Crystal; Symmetry; System; Method; Remark; Result
zinc-blende GaAs; F-43m; interstitial O, in its lowest form at each charge; DFT-HSE06; -; "Fermi level above EV at which the stable charge state changes between 0 and -2, for a hydrostatic volume change of -1.5% 1.247 eV; defect level (0/-2) above Ev with -2% biaxial strain in the (001) plane, in the energetically preferred orientation 1.162 eV; ε(0/-2) − E_VBM for the lowest-energy orientation under [110] uniaxial stress at -1% strain 1.218 eV"
amorphous InGaZnO4 with an OH coverage of 6.9 nm⁻²; -; etch step *Ga + *OH + HF(g) + HF(g) → *Ga-F + HF(g) + H2O(g) (HF turning OH into H2O, with a second HF as the proton's relay, with its F going to Ga), lateral cell area of 1.16 nm²; ωB97M-V//r2SCAN+rVV10; "not checked against measurements; a barrierless path may exist; a higher saddle may lie on the way; one patch of a glass that a learned potential made; the saddle covers only a later part of the step; the surface is metastable, as it has a lower form"; "transition-state energy relative to the initial state of the path 0.02 eV; transition-state energy relative to the separated reactants -1.71 eV; overall energy barrier, desorption included (largest energy rise from any state to any later state) 1.40 eV"
RuAl(110) (clean surface); -; C atom (bonded to 3 H and Pt) of intact adsorbed Pt(MeCp)Me3, θ = 1.00 nm⁻²; r2SCAN on r2SCAN+rVV10 geometries; "partly dissociated, with a bond stretched by over 18%; at best metastable, as a reacted form is lower"; "C Bader charge (ground state) -0.10 e; Bader charge of C with the core hole (hole charge included) -1.06 e; increase in the adsorbate's Bader electron population with the core hole (an overestimate of the charge transfer) 0.83"
a free-standing (110) film of 4 cation layers cut from rutile (P42/mnm) TiO2; -; at +2% biaxial strain, bare; one-shot HSE06 on r2SCAN+rVV10 orbitals and geometries; "this method missed its lab check; the k-mesh can miss a band edge"; bulk-referenced ionization potential (average of the two surfaces) 7.90 eV
adsorbed CH2CHCHO on Ru(0001); -; -; rev-vdW-DF2; this method missed its lab check on binding energies; "G_ads (harmonic), 10 Pa, 200 °C -1.09 eV; G_ads (harmonic), 10 Pa, 300 °C -0.81 eV; G_ads (harmonic), 10 Pa, 400 °C -0.53 eV"
single chromium atom on free-standing graphene with a V2(555-777) defect; -; -; HSE06+rVV10 on r2SCAN+rVV10 geometries; "not checked against measurements; assumes that the spin changes freely"; Eb for penetration through the sheet, from the landing site 4.04 eV
undercoordinated Si atom with three Si neighbours near the interface of a HfO2/SiO2 stack on Si(001); -; 0.6 Å into the Si from interface 4, the lower (001) face of Si against SiO2, total charge 0, reaction: Si-F + H2O → Si-OH + HF; RPBE + transition-state theory with a kT/h prefactor; "one path at one site in one model; not checked against measurements"; "common logarithm of the forward rate coefficient in s⁻¹, with zero-point correction, at 125 °C -2.3; common logarithm of the forward rate coefficient in s⁻¹, with zero-point correction, at 400 °C 4.2; log10 of the ZPE-corrected reverse rate constant in s⁻¹ at 125 °C 1.7; log10 of the ZPE-corrected reverse rate constant in s⁻¹ at 400 °C 6.5"
amorphous SiO2 with 4.1 OH/nm²; -; "isopropoxodimethylaluminium adsorbed on a full inhibitor layer of acetic acid (bound by AcOH + OH* → C2H3O2* + H2O; 3.4 per nm²), less one molecule per cell,, lateral cell area: 1.45 nm²"; transition-state theory on HSE06-D3(BJ)//r2SCAN+rVV10; "not checked against measurements; one patch of a glass that a learned potential made; the slab has a lower form; with estimated vibrations"; "Arrhenius parameter Ea of molecular desorption at 250 °C 1.34 eV; base-10 logarithm of the rate constant for desorption of the intact molecule in s⁻¹ at 150 °C 4.3; base-10 logarithm of the rate constant for desorption of the intact molecule in s⁻¹ at 250 °C 7.3; base-10 logarithm of the rate constant for desorption of the intact molecule in s⁻¹ at 350 °C 9.4"